DFT results

With HSE06 on r²SCAN geometries, we obtain for a Zn atom (neighbours O at 1.90, 1.92 and 2.01 Å; nearest metal In at 2.95 Å; 1.65 Å from the defect) with the most spin in its sphere at an O vacancy with one H 3.5 Å away (charge 0; as H on metal; the missing O was bonded to 1 In, 1 Ga and 2 Zn; the metals nearest to the vacant site are Zn at 1.6 Å, Ga at 2.1 Å, Zn at 2.2 Å, Zn at 2.2 Å and Zn at 3.6 Å) in InGaZnO4 with an amorphous structure (remark: a learned potential made the glass; this form is never the stable one in HSE06) a N_s↑ − N_s↓ in the atom's PAW sphere of 0.030 electrons, an α minus β p-electron population in the atom's PAW sphere of 0.041 electrons and a d component of the site-projected spin magnetisation (PAW sphere) of 0.006 electrons.
Calculations on a Zn atom (neighbours O at 1.88, 1.90 and 1.92 Å; nearest metal Ga at 2.69 Å; 3.62 Å from the defect) at an O vacancy holding one H (charge 0; as H on metal; the missing O was bonded to 3 Ga; nearest metals Ga at 2.2 Å, Ga at 2.3 Å, Ga at 2.4 Å, Ga at 2.7 Å and Zn at 3.0 Å) in a-Ga-Zn-O (cation ratio Ga:Zn = 2:1) with r²SCAN (remark: a learned potential made the glass; this form is never the stable one in HSE06) yield a N_s↑ − N_s↓ in the atom's PAW sphere of 0.008 electrons, an α minus β p-electron population in the atom's PAW sphere of 0.023 electrons and a d component of the site-projected spin magnetisation (PAW sphere) of 0.019 electrons.
Calculations on an O atom (neighbours Ga at 1.90 Å (which has 4 O), Zn at 1.95 Å (4 O), In at 2.13 Å (4 O); 2.39 Å from the defect) at an O vacancy with one H 3.1 Å away (charge 0; as H on metal; the missing O was bonded to 1 In, 1 Ga and 2 Zn; the metals nearest to the vacant site are Zn at 1.9 Å, In at 2.2 Å, In at 2.4 Å, Ga at 2.7 Å and Ga at 3.4 Å) in amorphous In-Ga-Zn oxide (In:Ga:Zn = 4:2:3) with LAK on r²SCAN geometries (remark: a learned potential made the glass; it may ionize in a larger cell; this form is never the stable one in HSE06) yield a N_s↑ − N_s↓ in the atom's PAW sphere of 0.005 electrons and an α minus β p-electron population in the atom's PAW sphere of 0.044 electrons.